| formula | space group | case | theory | remark | γ$_{surf}$ [J m-2] | measured |
|---|---|---|---|---|---|---|
| ZnSe(100) | P4$_{2}$/mnm, #136 | thickness t = 10.3 Å | PET-OMat-S+D3(BJ) (machine-learned potential) | - | 0.37 | ZnSe (F-43m): surface energy = 0.6 J/m² ((110) face, fracture energy, fracture experiments) |
| InPt$_{2}$Sr$_{2}$(100) | C2/c, #15 | thickness t = 19.9 Å | HSE06 | doubtful: it includes the strain energy of another functional's geometry | 0.81 | - |
| Ti$_{2}$ZrSiO$_{8}$(100) | Cmmm, #65 | thickness t = 9.5 Å | PBEsol | - | 1.05 | - |
| NbHf$_{3}$VC$_{5}$(010) | Imm2, #44 | thickness t = 9.0 Å | PET-MAD-S 1.6 (machine-learned potential) | - | 1.71 | - |
| CuLaSrSe$_{3}$(010) | P2$_{1}$/m, #11 | thickness t = 4.1 Å | SG4 | doubtful: it includes the strain energy of another functional's geometry | 0.53 | - |
| lithium azide (LiN$_{3}$) | - | (010) face, thickness t = 6.6 Å | HSE06 | - | 0.13 | - |
| IrLaAs$_{2}$(11$\bar{2}$0) | R$\bar{3}$m, #166 | thickness t = 4.1 Å | r2SCAN+SOC | doubtful: it includes the strain energy of another functional's geometry | 1.04 | - |
| Ga3PAs2 | Cc | (010) surface, 17.8 Å film | MACE-MPA-0 (machine-learned potential) | - | 0.66 | - |
| pyrite-type SiN$_{2}$(110) | - | thickness t = 4.7 Å | PET-OMat-S (machine-learned potential) | - | 4.19 | - |
| Pb$_{5}$SSe$_{2}$Te$_{2}$(010) | C2/m, #12 | thickness t = 8.8 Å | HSE06 | doubtful: it includes the strain energy of another functional's geometry | 0.22 | - |
| SnCo$_{2}$U$_{2}$(100) | P4/mbm, #127 | thickness t = 3.6 Å | PBEsol+SOC | - | 1.96 | - |
| SrBiF5 | C2/c | (010) surface, 8.0 Å film | PBEsol | - | 0.44 | - |